DFT results

| crystal | system | theory | remark | log10(k_rev/s⁻¹) with zero-point energy correction at 125 °C | log10(k_rev/s⁻¹) with zero-point energy correction at 400 °C |
|---|---|---|---|---|---|
| Ga dangling bond (two As and one O neighbours) near the interface of Al₂O₃ on Ga-terminated GaAs(001) | 0.8 Å into the GaAs from interface 1, the upper cation-terminated (001) face of GaAs against Al2O3, total charge 0, reaction: Ga• + H2O → Ga-OH + H | r2SCAN+rVV10 + transition-state theory with a kT/h prefactor | one path at one site in one model; the released atom ends up bonded, not free; an end point may not be fully relaxed; the products have a lower arrangement; not checked against measurements | 8.3 | 10.4 |
| a Si dangling bond (backed by two Si and one O) near the interface of HfO2/SiO2 on Si(001) | 0.6 Å into the Si from interface 1, the upper (001) face of Si against SiO2, total charge 0, reaction: Si-H + HCl → Si-Cl + H2 | HSE06 + transition-state theory with a kT/h prefactor | one path at one site in one model; the products have a lower arrangement; not checked against measurements | -10.9 | -0.9 |
| a Si dangling bond (backed by two C and one N) near the interface of nitrided SiO2 on 4H-SiC(11-20) | 0.6 Å into the 4H-SiC from interface 2, total charge 0, reaction: Si• + H2O → Si-OH + H | HISS + transition-state theory with a kT/h prefactor | one path at one site in one model; the bonds that change differ from those named; an end point may not be fully relaxed; not checked against measurements | 0.1 | 5.6 |
| Si-centred dangling bond with mixed Si₂O back-bonding near SiO₂ on Si-strained Si₀.₇₅Ge₀.₂₅(001) | 0.7 Å into the Si0.75Ge0.25 from interface 2, total charge 0, reaction: Si-H + H′2 → Si-H′ + HH′ | HSE06 + transition-state theory with a kT/h prefactor | one path at one site in one model; the products have a lower arrangement; this method missed its lab check | -4.2 | 3.0 |
| O-vacancy defect near the interface of an amorphous HfO₂ film on amorphous InGaZnO₄ | 0.5 Å into the amorphous InGaZnO4 from interface 2, total charge 0, reaction: the O vacancy + H2 → 2 H on its cations | r2SCAN+rVV10 + transition-state theory with a kT/h prefactor | one path at one site in one model; the H2 is bound to the site; not checked against measurements | 5.2 | 8.6 |
| a Ga dangling bond (backed by two As and one O) near the interface of Al2O3 on cation-terminated In0.5Ga0.5As(001) | 0.5 Å into the In0.5Ga0.5As from interface 2, the lower cation-terminated (001) face of In0.5Ga0.5As against Al2O3, total charge 0, reaction: among the atoms of Ga• + HF, a step that breaks In-As, In-F, Al-O and O-H and forms Ga-F, In-H and Al-F | r2SCAN+rVV10 + transition-state theory with a kT/h prefactor | one path at one site in one model; a more direct path may be much lower; the products have a lower arrangement; not checked against measurements | 10.0 | 11.4 |
| normal In-O bond near the interface of a-Al₂O₃ on a-InGaZnO₄ | 3.3 Å into the amorphous InGaZnO4 from interface 2, total charge 0, reaction: In-O + HF → In-F + H-O | RPBE + transition-state theory with a kT/h prefactor | one path at one site in one model; more than one step, with one saddle converged; not checked against measurements | 2.9 | 7.2 |
| near-interface regular oxygen atom, a-Al₂O₃ on a-InGa₃Zn₂O₈ | 0.7 Å into the amorphous Al2O3 from interface 1, total charge +1, reaction: O-H → H on another O, sought towards the channel's middle | HISS + transition-state theory with a kT/h prefactor | one path at one site in one model; not checked against measurements | -7.1 | 1.3 |
| near-interface N-Si2 dangling bond in the Si₂N₂O/Si(001) system | 0.9 Å into the amorphous Si2N2O from interface 1, total charge 0, reaction: N-H → bare N + H in a nearby bond | HSE06 + transition-state theory with a kT/h prefactor | one path at one site in one model; the atom ends bonded to another, not bare; the bonds that change differ from those named; not checked against measurements | -12.3 | -1.8 |
| Ga dangling bond (two Sb and one O neighbours) near the interface of Al₂O₃ on Ga-terminated GaSb(001) | 0.2 Å into the GaSb from interface 1, the upper cation-terminated (001) face of GaSb against Al2O3, total charge 0, reaction: Ga• + H2 → Ga-H + H | RPBE + transition-state theory with a kT/h prefactor | one path at one site in one model; the released atom ends up bonded, not free; the products have a lower arrangement; not checked against measurements | 7.5 | 9.9 |
| three-coordinated Si defect (2 × N, 1 × O neighbors) near the interface of Si(001) with Si₄O₅N₂ | 4.1 Å into the amorphous Si4O5N2 from interface 1, total charge 0, reaction: Si-H → bare Si + H on a nearby anion | HISS + transition-state theory with a kT/h prefactor | one path at one site in one model; an end point may not be fully relaxed; more than one step, with one saddle converged; not checked against measurements | -5.4 | 2.3 |
| near-interface regular oxygen atom, a-HfO₂ on a-InGa₃Zn₂O₈ | 0.7 Å into the amorphous InGa3Zn2O8 from interface 2, total charge +1, reaction: O-H → H on another O, sought towards the channel's middle | HISS + transition-state theory with a kT/h prefactor | one path at one site in one model; an end point may not be fully relaxed; may include a change elsewhere in the stack; the products have a lower arrangement; not checked against measurements | 9.4 | 11.1 |
| unbroken, regular Si-O bond in the vicinity of the a-SiO₂-on-a-InGaZnO₄ interface (model no. 2) | 2.1 Å into the amorphous SiO2 from interface 1, total charge 0, reaction: Si-O + H2 → Si-H + H-O | r2SCAN + transition-state theory with a kT/h prefactor | one path at one site in one model; may include a change elsewhere in the stack; not checked against measurements | 2.1 | 6.8 |
| O dangling bond (backed by one Si) near the interface of SiO2 on Si(001) | 3.8 Å into the amorphous SiO2 from interface 1, total charge 0, reaction: O-H + H′2 → O-H′ + HH′ | RPBE + transition-state theory with a kT/h prefactor | one path at one site in one model; the same calculation in HSE06 missed its lab check | -22.0 | -7.5 |
| O-vacancy defect near the interface of an amorphous Al₂O₃ film on amorphous InGaZn₄O₇ | 2.2 Å into the amorphous InGaZn4O7 from interface 1, total charge +2, reaction: H in the O vacancy + H on a nearby anion → the vacancy + H2 | HISS + transition-state theory with a kT/h prefactor | one path at one site in one model; not checked against measurements | 7.9 | 10.2 |
| N3≡Ga• dangling bond near the Si₃N₄/GaN polar-face interfaces | 0.6 Å into the GaN from interface 1, the Ga face, (0001), of GaN against Si3N4, total charge 0, reaction: Ga-H + HF → Ga-F + H2 | HISS + transition-state theory with a kT/h prefactor | one path at one site in one model; not checked against measurements | 0.9 | 6.0 |
| an O vacancy near the interface of amorphous Al2O3 on amorphous In3GaZn2O8 | 6.7 Å into the amorphous In3GaZn2O8 from interface 2, total charge +1, reaction: H in the O vacancy → the vacancy + H on a nearby anion | HSE06 + transition-state theory with a kT/h prefactor | one path at one site in one model; the products have a lower arrangement; not checked against measurements | 10.5 | 11.7 |
| an N dangling bond (backed by three Ga) near the interface of SiO2 on the polar faces of GaN | 1.0 Å into the GaN from interface 2, the N face, (000-1), of GaN against SiO2, total charge 0, reaction: N• + H2 → N-H + H | r2SCAN + transition-state theory with a kT/h prefactor | one path at one site in one model; the products have a lower arrangement; not checked against measurements | 2.1 | 6.8 |
| regular Si-Si bond site in the near-interface region of SiO₂ on (001)-oriented Si₀.₅Ge₀.₅ pseudomorphically strained to Si | 1.6 Å into the Si0.5Ge0.5 from interface 1, total charge +1, reaction: Si-H-Si → Si-Si + H on a nearby anion | HSE06 + transition-state theory with a kT/h prefactor | one path at one site in one model; the products have a lower arrangement; not checked against measurements | 3.9 | 7.8 |
| dangling bond on an N atom bonded to two Si, near Si₃N₄/polar-Al₀.₂₅Ga₀.₇₅N interfaces | 3.3 Å into the amorphous Si3N4 from interface 1, the metal face, (0001), of Al0.25Ga0.75N against Si3N4, total charge 0, reaction: N• + H2 → N-H + H | HSE06 + transition-state theory with a kT/h prefactor | one path at one site in one model; not checked against measurements | 3.8 | 7.7 |
| near-interface N-Si2 dangling bond in the Si₃N₄/Si(001) system | 0.0 Å into the Si from interface 2, total charge +1, reaction: among the atoms of N-H + H in a bond of the channel, a step that breaks Si-H and Si-H and forms Si-Si and N-H | r2SCAN + transition-state theory with a kT/h prefactor | one path at one site in one model; a more direct path may be much lower; the same calculation in HSE06 missed its lab check | -11.8 | -1.5 |
| near-interface N dangling bond back-bonded to three Ga atoms in Al₂O₃/GaN(0001) | 1.0 Å into the GaN from interface 2, the N face, (000-1), of GaN against Al2O3, total charge +1, reaction: among the atoms of N-H + H on an anion, a step that breaks N-H, O-H, Al-O, Al-O and Al-O and forms N-H, O-Al and O-H | HISS + transition-state theory with a kT/h prefactor | one path at one site in one model; a more direct path may be much lower; more than one step, with one saddle converged; not checked against measurements | -7.5 | 1.1 |
| an O vacancy near the interface of orthorhombic Hf0.5Zr0.5O2(100) on amorphous SiO2 | 5.0 Å into the amorphous SiO2 from interface 1, total charge 0, reaction: Si-Si + a free H atom → Si• + H-Si, or a bridge of H | LC-ωPBE + transition-state theory with a kT/h prefactor | one path at one site in one model; may include a change elsewhere in the stack; not checked against measurements | -2.3 | 4.2 |
| Si dangling bond bonded to two Si atoms and one Ge atom near the interface of a HfO₂/SiO₂ gate stack on strained Si₀.₇₅Ge₀.₂₅(001), Si₀.₇₅Ge₀.₂₅ at the in-plane lattice constant of Si | 0.4 Å into the Si0.75Ge0.25 from interface 1, the upper (001) face of Si0.75Ge0.25 against SiO2, total charge +1, reaction: Si-H + H in a bond of the channel → bare Si + H2 | HISS + transition-state theory with a kT/h prefactor | one path at one site in one model; the same calculation in HSE06 missed its lab check | 5.5 | 8.8 |
| Si DB backed by three Si atoms near the Si(001)/HfO₂ interface | 0.7 Å into the Si from interface 2, the lower (001) face of Si against HfO2, total charge 0, reaction: Si• + HCl → Si-Cl + H | HSE06 + transition-state theory with a kT/h prefactor | one path at one site in one model; the bonds that change differ from those named; the released atom ends up bonded, not free; an end point may not be fully relaxed; the products have a lower arrangement; not checked against measurements | -0.2 | 5.4 |
| a Ge dangling bond (backed by three Ge) near the interface of GeO2 on Ge(001) | 1.5 Å into the Ge from interface 2, total charge 0, reaction: Ge• + HF → Ge-F + H | HSE06 + transition-state theory with a kT/h prefactor | one path at one site in one model; the released atom ends up bonded, not free; more than one step, with one saddle converged; not checked against measurements | 4.5 | 8.2 |
| O-vacancy defect near the interface of an amorphous HfO₂ film on amorphous In₃GaZn₂O₈ | 6.4 Å into the amorphous In3GaZn2O8 from interface 1, total charge +2, reaction: H in the O vacancy + H on a nearby anion → the vacancy + H2 | HISS + transition-state theory with a kT/h prefactor | one path at one site in one model; not checked against measurements | 2.3 | 6.9 |
| O-vacancy defect near the interface of an amorphous HfO₂ film on amorphous Al₂O₃ | 0.9 Å into the amorphous Al2O3 from interface 1, total charge 0, reaction: the O vacancy + H2 → 2 H on its cations | r2SCAN+rVV10 + transition-state theory with a kT/h prefactor | one path at one site in one model; the products have a lower arrangement; not checked against measurements | -1.7 | 4.5 |
| Si DB backed by three Si atoms near the Si(001)/Al₂O₃ interface | 0.9 Å into the Si from interface 1, the upper (001) face of Si against Al2O3, total charge 0, reaction: Si• + H2O → Si-OH + H | RPBE + transition-state theory with a kT/h prefactor | one path at one site in one model; the bonds that change differ from those named; the released atom ends up bonded, not free; not checked against measurements | -5.8 | 2.1 |
| oxygen vacancy close to the interface between amorphous Al₂O₃ and (2̄01) β-Ga₂O₃ | 6.0 Å into the β-Ga2O3 from interface 1, total charge 0, reaction: the O vacancy + H2 → 2 H on its cations | r2SCAN + transition-state theory with a kT/h prefactor | one path at one site in one model; not checked against measurements | -11.9 | -1.5 |
| O-vacancy defect near the interface of an amorphous HfO₂ film on amorphous InGaZn₄O₇ | 2.7 Å into the amorphous InGaZn4O7 from interface 1, total charge 0, reaction: the O vacancy + H2 → 2 H on its cations | RPBE + transition-state theory with a kT/h prefactor | one path at one site in one model; may include a change elsewhere in the stack; not checked against measurements | 4.5 | 8.2 |
| unsaturated bond on a Ga atom bonded to three N atoms, close to the interface of Al₂O₃ on Al₀.₂₅Ga₀.₇₅N(0001) | 0.9 Å into the Al0.25Ga0.75N from interface 1, the Ga face, (0001), of Al0.25Ga0.75N against Al2O3, total charge 0, reaction: Ga• + HF → Ga-F + H | HISS + transition-state theory with a kT/h prefactor | one path at one site in one model; the released atom ends up bonded, not free; not checked against measurements | 4.2 | 8.0 |